{"compound": "rupture of the Si–N linkage of the SiF₂-NH moiety in a ring-shaped silicon nitride model cluster, SiF₂NH(SiH₂NH), by H₃PO₄ in water", "system": "associative pathway, 3 additional explicit waters, etchant concentration 1 mol/L", "method": "ωB97M-V/SMD//B3LYP-D4", "remark": "this method missed its lab check; no saddle was found, so a constrained structure stands in for it", "Gibbs free energy of the first transition state (Si-O bond formation) relative to the separated reactants at 25 °C [kJ/mol]": 34.3}
{"compound": "Si–Ge oxidation reaction between HO₂⁻ and the Si(OH)₂F–GeH₃ molecular cluster model of SiGe in aqueous solution", "system": "1 M etchant, +3 explicit H2O, multi-step oxidation", "method": "r2SCAN-D4/SMD//B3LYP-D4", "remark": "this method missed its lab check; the vibrations don't confirm a saddle", "Gibbs free energy of the first transition state (Si-O bond formation) relative to the separated reactants at 25 °C [kJ/mol]": 3.6}
{"compound": "aqueous cleavage of the In-O bond of In(OH)2(H2O)-OZn(OH)(H2O)2 (a cluster model of an oxide of In, Ga, Zn or Sn, such as IGZO or ITO) by F⁻", "system": "microsolvated by 3 extra waters, 1 mol/L etchant, metal binds the entering ligand first", "method": "ωB97M-V/SMD//B3LYP-D4", "remark": "this method missed its lab check; includes the metal's uptake of water; the metal may hold too few waters; forms with a further bridge, which can be much lower, were left out", "Gibbs free energy of the first transition state (In-F bond formation) relative to the separated reactants at 25 °C [kJ/mol]": 17.5, "G_rel of the 1st intermediate (intact bond, new metal-bound group other than H2O, T = 25 °C, referenced to separated reactants) [kJ/mol]": -9.5, "ΔG(separated reactants → TS2) at 25 °C with 2 H transfers in TS2 [kJ/mol]": 24.6, "ΔG of the second intermediate vs. separated reactants (bond intact, new ligand other than H2O on the metal, 25 °C) [kJ/mol]": 17.4, "Gibbs free energy change from the isolated reactants to transition state 3 (indium–oxygen bond scission) at 25 °C [kJ/mol]": 26.1}
{"compound": "the aqueous cleavage of the Si-Cl bond of Si(SiH3)3-Cl (a cluster model of silicon after a halogen's etch) by HO2⁻ (keeping its O-O bond)", "system": "3 further explicit waters, etchant at 1 mol/L, associative path", "method": "PBE0-D3(BJ)/SMD//B3LYP-D4", "remark": "this method missed its lab check; no saddle was found, so a constrained structure stands in for it", "Gibbs free energy of the first transition state (Si-O bond formation) relative to the separated reactants at 25 °C [kJ/mol]": 24.1}
{"compound": "oxidation of the In–N bond in the InN cluster model In(OH)₂(H₂O)-NH₂ by H₂O₂ in aqueous solution", "system": "1 M etchant, +3 explicit H2O, multi-step oxidation", "method": "ωB97M-V/C-PCM//B3LYP-D4", "remark": "this method missed its lab check; includes the metal's uptake of water; the metal may hold too few waters", "G(TS1) − G(separated reactants) for In–O bond formation with H transfer at 25 °C [kJ/mol]": 5.6}
{"compound": "the aqueous cleavage of the Si-C bond of SiF3-CH2F (a cluster model of a low-k film, as made or after a plasma) by HF2⁻", "system": "3 further explicit waters, etchant at 1 mol/L, associative path", "method": "LC-ωPBE-D3(BJ)/SMD//B3LYP-D4", "remark": "this method missed its lab check; no saddle was found, so a constrained structure stands in for it", "G(TS1) − G(separated reactants) for Si–F bond formation with H transfer at 25 °C [kJ/mol]": 33.5}
{"compound": "H₃PO₄-mediated Si–Ge bond hydrolysis in SiH(OH)₂–GeH₃ (SiGe cluster model) in water", "system": "associative pathway, 3 additional explicit waters, etchant concentration 1 mol/L", "method": "PBE0-D3(BJ)/SMD//B3LYP-D4", "remark": "this method missed its lab check; in ωB97M-V/SMD it lies below a neighboring minimum, so is no barrier from that side", "G(TS1) − G(separated reactants) for Si–O bond formation with H transfer at 25 °C [kJ/mol]": 70.3, "free energy of the third activated complex (H transfer) relative to the sum of the individual reactant free energies at 25 °C [kJ/mol]": 51.1}
{"compound": "Ge-Si bond breaking by OH⁻(aq) in SiGe modeled as a GeH₂(SiH₃)-SiH₃ cluster", "system": "no additional explicit H2O molecules, 1 mol/L etchant, direct route without an adduct", "method": "r2SCAN-D4/SMD//B3LYP-D4", "remark": "this method missed its lab check; no saddle was found, so a constrained structure stands in for it; with so few waters the separated reactants lie too high, so the etchant seems too reactive", "Gibbs free energy change from the isolated reactants to the first transition state, where the germanium–oxygen bond forms and the germanium–silicon bond breaks, at 25 °C [kJ/mol]": 68.8}
{"compound": "H₂SO₄-assisted hydrolysis of the Si–N bond in the silicon nitride cluster model SiF₃-NHSiH₃ in aqueous solution", "system": "3 extra explicit H2O, [preassociated etchant] = 1 M, associative mechanism", "method": "LC-ωPBE-D3(BJ)/SMD//B3LYP-D4", "remark": "this method missed its lab check; no saddle was found, so a constrained structure stands in for it; in ωB97M-V/SMD it lies below a neighboring minimum, so is no barrier from that side", "G(TS1) − G(separated reactants) for Si–O bond formation with H transfer at 25 °C [kJ/mol]": 35.2}
{"compound": "aqueous-phase attack of the OH⁻ ion that cleaves the Si–N bond of SiF₃-N(SiH₃)₂ (a cluster representing silicon nitride)", "system": "associative pathway, 4 additional explicit waters, etchant concentration 1 mol/L", "method": "LC-ωPBE-D3(BJ)/SMD//B3LYP-D4", "remark": "this method missed its lab check; no saddle was found, so a constrained structure stands in for it; in ωB97M-V/SMD it lies below a neighboring minimum, so is no barrier from that side", "Gibbs free energy of the first transition state (Si-O bond formation) relative to the separated reactants at 25 °C [kJ/mol]": 34.2}
{"compound": "the aqueous cleavage of the Si-Cl bond of Si(SiH3)3-Cl (a cluster model of silicon after a halogen's etch) by HF", "system": "3 further explicit waters, etchant at 1 mol/L, associative path", "method": "DLPNO-CCSD(T)/CBS//B3LYP-D4 plus ωB97M-V/SMD solvation", "remark": "this method missed its lab check", "G(TS1) − G(separated reactants) for Si–F bond formation with H transfer at 25 °C [kJ/mol]": 39.0, "ΔG(INT) vs. separated reactants (adduct, 25 °C) [kJ/mol]": 24.2, "Gibbs free energy of the product complex relative to the separated reactants at 25 °C [kJ/mol]": 9.7}
{"compound": "wet-chemical step in which aqueous HF₂⁻ breaks the Si-Br bond on post-halogen-etch silicon (modeled as the cluster Si(SiH₃)₃-Br)", "system": "associative pathway, 3 additional explicit waters, etchant concentration 1 mol/L", "method": "DLPNO-CCSD(T)/CBS//B3LYP-D4 plus ωB97M-V/SMD solvation", "remark": "this method missed its lab check; no saddle was found, so a constrained structure stands in for it", "Gibbs free energy of the first transition state (Si-F bond formation) relative to the separated reactants at 25 °C [kJ/mol]": 24.5, "Gibbs free energy change ΔG on going from the separated reactants to the second TS (Si–Br scission) at 25 °C [kJ/mol]": -15.2}
{"compound": "the aqueous cleavage of the Si-O bond of SiF3-OSiH3 (a cluster model of SiO2) by OH⁻", "system": "4 further explicit waters, etchant at 1 mol/L, associative path", "method": "PBE0-D3(BJ)/SMD//B3LYP-D4", "remark": "this method missed its lab check; no saddle was found, so a constrained structure stands in for it; in ωB97M-V/SMD it lies below a neighboring minimum, so is no barrier from that side", "G(TS1) − G(separated reactants) for Si–O bond formation with H transfer at 25 °C [kJ/mol]": 32.6}
{"compound": "the aqueous cleavage of the Si-O bond of Si(CH2OH)(OH)2-OSiH3 (a cluster model of a low-k film or a silane's monolayer) by H3PO4", "system": "3 further explicit waters, etchant at 1 mol/L, associative path", "method": "ωB97M-V/C-PCM//B3LYP-D4", "remark": "this method missed its lab check; in ωB97M-V/SMD it lies below a neighboring minimum, so is no barrier from that side", "Gibbs free energy of the first transition state (Si-O bond formation) relative to the separated reactants at 25 °C [kJ/mol]": 55.2}
{"compound": "the aqueous cleavage of the Sn-O bond of Sn(OH)3-OGa(OH)2(H2O) (a cluster model of an oxide of In, Ga, Zn or Sn, such as IGZO or ITO) by HCl", "system": "3 further explicit waters, etchant at 1 mol/L, its parts already together, a path on which the metal first binds the new group", "method": "ωB97M-V/SMD//B3LYP-D4", "remark": "this method missed its lab check; includes the metal's uptake of water; the metal may hold too few waters; forms with a further bridge, which can be much lower, were left out", "Gibbs free energy of the first transition state (Sn-Cl bond formation) relative to the separated reactants at 25 °C [kJ/mol]": -59.6, "Gibbs free energy change from the separated reactants to the bond-intact intermediate bearing a new non-water ligand on the metal center at 25 °C [kJ/mol]": -118.4, "Gibbs free energy change ΔG on going from the separated reactants to the second TS (Sn–O scission) at 25 °C [kJ/mol]": -65.3, "Gibbs free energy of the product complex relative to the separated reactants at 25 °C [kJ/mol]": -94.2}
{"compound": "oxidation of the Si-Si bond in the silicon cluster model SiHF₂-SiH₃ by aqueous H₂O₂/HCl", "system": "3 additional explicit water molecules, 1 M preassociated etchant, stepwise oxidation", "method": "PBE0-D3(BJ)/SMD//B3LYP-D4", "remark": "this method missed its lab check; in ωB97M-V/SMD it lies below a neighboring minimum, so is no barrier from that side", "G(TS1) − G(separated reactants) for Si–O bond formation with H transfer at 25 °C [kJ/mol]": 40.9}